DFT results

formula	space group	theory	ε_1 at 633 nm	imaginary dielectric function ε_2(633 nm)
Ti4CNS2	P-3m1, #164	r2SCAN meta-GGA	-0.03	15
SrInSn2	P4/mmm, #123	r2SCAN meta-GGA	-0.77	28